DFT results

| Compound | Space group | Case | Method | Electron-phonon mass enhancement parameter λ | Electron MFP at 300 K [nm] |
|---|---|---|---|---|---|
| HfTaNbC3 | P3m1 | +2.4% biaxial strain in the (11-20) plane, other dimensions held | r2SCAN | 0.834 | 3.686 |
| orthorhombic Nb2TiC3 | Immm, No. 71 | - | r2SCAN | 0.670 | 4.787 |